Simulation summary

We ran r²SCAN on an added sulfur atom in amorphous W₂N (in one cell, at the most stable site, with nearby atoms W 2.37, W 2.40, W 2.44, W 2.54, W 2.55, N 2.61, N 2.63, W 2.71 Å away) (remark: a most stable site has a host atom moved to another place, and a lower one may have been missed; a learned potential made the glass) and found that its S vibrational frequency (frozen host, lowest of three modes) is 294 1/cm, its frequency of the second-lowest of the three sulfur vibrational modes with the host held fixed is 348 1/cm and its frequency of the highest of three localized S vibrations with the host held fixed is 433 1/cm. When an added sulfur atom in amorphous MoN (in one cell, at the most stable site, with nearby atoms Mo 2.32, Mo 2.41, Mo 2.53, Mo 2.58, N 2.63, N 2.64 Å away) is calculated with r²SCAN (remark: a most stable site has a host atom moved to another place, and a lower one may have been missed; a learned potential made the glass), the S vibrational frequency (frozen host, lowest of three modes) is 248 1/cm, the frequency of the second-lowest of the three sulfur vibrational modes with the host held fixed is 339 1/cm and the frequency of the highest of three localized S vibrations with the host held fixed is 410 1/cm. When atomic S on the N-terminated ε-TaN(10-11) surface (S coverage 1.2 atoms/nm², lowest-energy site) is calculated with rev-vdW-DF2, the S vibrational frequency (lowest of three modes, frozen lattice) is 133 1/cm, the vibrational wavenumber of S in the frozen host (intermediate mode of three) is 186 1/cm and the frequency ν of the stiffest of the three localized S modes with the host held fixed is 334 1/cm. We ran r²SCAN on an added sulfur atom in amorphous Ti₃₅Al₁₅N₅₀ (in one cell, at the most stable site, with nearby atoms Ti 2.35, Ti 2.39, Ti 2.45, Ti 2.50, Al 2.54, Ti 2.60 Å away) (remark: a most stable site has a host atom moved to another place, and a lower one may have been missed; a learned potential made the glass) and found that its S vibrational frequency (frozen host, lowest of three modes) is 212 1/cm, its frequency of the second-lowest of the three sulfur vibrational modes with the host held fixed is 324 1/cm and its frequency of the highest of three localized S vibrations with the host held fixed is 416 1/cm.